HSE06@PBE run on cubic ReSr2LiO6 (space group Fm-3m, #225), on the lattice of LiBa2ReO6 finished: calculated band gap = 3.42 eV
GGA-PBEsol run on tetragonal AlCuPt2 (space group P4/mmm, #123), +3.6% uniaxial strain along [001], other dimensions held finished: calculated band gap = 0.00 eV
PBEsol0 run on trigonal ordered AlAs0.5Sb0.5 (space group P3m1, #156) finished: calculated band gap = 1.78 eV
r²SCAN run on vacancy-ordered double perovskite SnCs2Cl6 (space group Fm-3m, #225), at 2 GPa finished: calculated band gap = 3.01 eV; vs observed: SnCs2Cl6 (vacancy-ordered double perovskite, Fm-3m) at ambient pressure: band gap 3.9 eV
HSE06@PBE run on rhombohedral ordered Ga0.5Al0.5Sb (space group R3m, #160), -1% biaxial strain in the (0001) plane finished: calculated band gap = 1.19 eV
HSE03 run on orthorhombic Pb2GeSiO8 (space group Cmm2, #35), on the lattice of Sn2GeSiO8 finished: calculated band gap = 1.89 eV
GW (G0W0 from PBE) run on tetragonal GaScB2N4 (space group P-42m, #111), +0.8% uniaxial strain along [110] finished: calculated band gap = 3.42 eV
HSE06@PBE run on hexagonal Li3As (space group P63/mmc, #194) finished: calculated band gap = 1.18 eV
GGA-PBEsol run on rhombohedral SnFe2PbO6 (space group R3, #146) finished: calculated band gap = 0.36 eV
r²SCAN run on monoclinic Al2GaB3N6 (space group Cm, #8) finished: calculated band gap = 4.72 eV
AM05 run on Ag2CuNbO4 (space group P-6m2) finished: calculated band gap = 0.00 eV
GFN1-xTB (tight binding) run on MoSi3C4 (space group P3m1), +4.5% shear strain between [11-20] and [1-100] finished: calculated band gap = 0.00 eV